## cubic Pd₂AuBi (Fm3̄m), (110) face, 4.6 Å slab
r2SCAN+SOC results
remark: doubtful
density of states within about 0.2 eV of the Fermi level: 0.720 states/eV per atom

## hexagonal WSi₂ (P6₂22), Fe-on-W substitution (FeW), 1 out of 9
PET-OMat-S (machine-learned potential) results
substitution energy: 0.70 eV

## rhombohedral Mn₃Sn₂Se₂ (R3̄m), Ge-on-Sn substitution (GeSn) (12-fold site), 1 out of 8
PBEsol+DMFT results
largest lasting moment of a d shell in the paramagnet: 2.297 μB
largest instantaneous moment of a d shell: 2.809 μB

## Ba2CN2Br2 (C2/m), neutral Ba vacancy, 28-atom cell
r2SCAN+rVV10 results
net spin moment of the cell: 2 μB
largest spin moment on one atom: 0.238 μB

## orthorhombic SrSiO₃ (Pna2₁)
r2SCAN+D3(BJ)-ATM results
remark: doubtful
hole mass (harmonic mean over directions): 6.279 m_e

## monoclinic CrHfCN (Cm), vanadium-on-Cr substitution, 1 out of 8
DFT-r2SCAN results
remark: doubtful: the moment doesn't fit the electron count, so bands are partly filled on this k-mesh
net spin moment of the cell: 1.188 μB
largest spin moment on one atom: 2.393 μB

## orthorhombic Ti₃Pt₂Zn (Pmma), Zr-on-Ti substitution (ZrTi) (next to 4 Pt, 4 Ti and 4 Zn), 1 out of 12
DFT-r2SCAN results
remark: doubtful: it includes the strain energy of another functional's geometry
substitution energy: 0.32 eV

## Y2Pt3NiGe4 (C222), Al substituting for Ge (site 2 of 3), 1 in 12
DFT-r2SCAN results
substitution energy: -1.16 eV

## tetragonal HfNb₂N (P4/nmm), (101) face, 9.3 Å slab
DFT-r2SCAN results
work function: 3.88 eV

## tetragonal Pt₉Zn₂Sn (P4/mmm)
DFT-r2SCAN results
lattice constant a: 3.937 Å
lattice constant c: 11.83 Å

## delafossite ScCuO₂ (R3̄m), Nb-on-Sc substitution (NbSc), 1 out of 7
DFT-PBEsol results
remark: doubtful
net spin moment of the cell: 2 μB
largest spin moment on one atom: 1.110 μB

## tetragonal PtPd₆Au (P4/mmm), neutral Pd-site vacancy (VPd) (next to 4 Au and 8 Pd), 32-atom supercell, elemental reference states
DFT-PBEsol results
formation energy: 1.14 eV

## tetragonal CsAgBr₂ (P4/nmm), (001) face, 10.1 Å slab
DFT-HSE06 results
electron affinity: 2.60 eV

## rhombohedral SrCa₈Pd₆ (R3̄)
DFT-PBEsol results
volume: 25.7 Å³ per atom

## Cs2TlTiBr6 (I4/mmm), Se substituting for Br, 1 in 18
DFT-PBEsol results
lattice constant a: 7.971 Å
lattice constant c: 11.25 Å
mean distance from the doped site to its nearest neighbour: 2.291 Å
change in volume per atom: -0.620 %

## tetragonal Pd₄Au₅ (I4/mmm), (100) face, 4.3 Å slab
DFT-HSE06 results
remark: doubtful: it includes the strain energy of another functional's geometry
surface energy: 1.37 J/m²

## V2GaC (P63/mmc)
DFT-PBEsol results
density of states within about 0.2 eV of the Fermi level: 0.564 states/eV per atom

## Y5P4S, (100) film, about 9 Å thick ({310} on the underlying cubic axes)
HSE03 results
density of states within about 0.2 eV of the Fermi level: 0.208 states/eV per atom

## Rb3PtH5 (P4/mbm), neutral Rb vacancy (8-fold site), 36-atom cell
DFT-PBEsol results
calculated widest gap near the Fermi level: 2.772 eV
calculated gap between filled and empty levels: 0.000 eV

## MoWNi6Ga4 (I4/mmm)
DFT-PBEsol results
formation energy: -0.28 eV per atom

## monoclinic Ti₃WGeSi₇ (P2), neutral Ge-on-Si antisite (GeSi) (site 7 of 7), 36-atom supercell
HISS results
density of states within about 0.4 eV of the Fermi level: 0.217 states/eV per atom

## tetragonal WNi₄ (I4/m)
DFT-PBEsol results
density of states within about 0.2 eV of the Fermi level: 0.928 states/eV per atom

## orthorhombic YZr₅Zn₆ (Immm)
DFT-r2SCAN results
density of states within about 0.4 eV of the Fermi level: 0.633 states/eV per atom

## trigonal Ta₂WMoN₄ (P3m1), P-on-N substitution (PN) (next to 6 Ta), 1 out of 16
SOGGA results
remark: doubtful: it includes the strain energy of another functional's geometry
substitution energy: 3.39 eV